Simulation summary

At the LDA on r²SCAN+rVV10 geometries level, a free-standing (111) film of 6 cation layers cut from polar orthorhombic (Pca21) ZrO2 (polar axis c, with 1 × (OH⁻ added on the positive face and H⁺ added on the negative face), doped with 2 Y for Zr and 1 O vacancy per 46 Å² cell, dopants in the outermost cation layer at the polarization's positive face) (remark: not checked against measurements; includes a lasting rearrangement of the host; sensitive to the arrangement of H) shows a change on doping in the vacuum-level step (polarization's positive face minus polarization's negative face) of -0.80 eV. According to PBEsol on r²SCAN+rVV10 geometries, an unsupported (101) nanosheet comprising 6 cationic layers of t-Hf$_{0.5}$Zr$_{0.5}$O$_2$ (P42/nmc) (indexed on a 3.6 × 3.6 × 5.2 Å cell, Hf and Zr in alternate planes, with 2 H2O taken up on each face, doped with 1 Ti for Hf per 45 Å² cell, dopants in the second cation layer at the face with the higher vacuum level before doping) (remark: not checked against measurements; sensitive to the arrangement of H) has a change on doping in the vacuum-level step (face with the higher vacuum level before doping minus face with the lower vacuum level before doping) of -0.02 eV. According to r²SCAN+rVV10, a free-standing (0001) film of 7 cation layers cut from wurtzite (P63mc) ZnO (2×2 cell, with 2 × (OH⁻ added on the positive face and H⁺ added on the negative face), doped with 1 Be for Zn per 36 Å² cell, dopants in the outermost cation layer at the polarization's positive face) (remark: not checked against measurements; sensitive to the arrangement of H) has a change on doping in the vacuum-level step (polarization's positive face minus polarization's negative face) of 0.98 eV. At the PBEsol on r²SCAN+rVV10 geometries level, a free-standing (111) film of 6 cation layers cut from polar orthorhombic (Pca21) ZrO2 (polar axis c, with 1 × (OH⁻ added on the positive face and H⁺ added on the negative face), doped with 2 N for O and 1 O vacancy per 46 Å² cell, dopants in the outermost cation layer at the polarization's negative face) (remark: not checked against measurements; includes a lasting rearrangement of the host; sensitive to the arrangement of H) shows a change on doping in the vacuum-level step (polarization's positive face minus polarization's negative face) of -0.21 eV.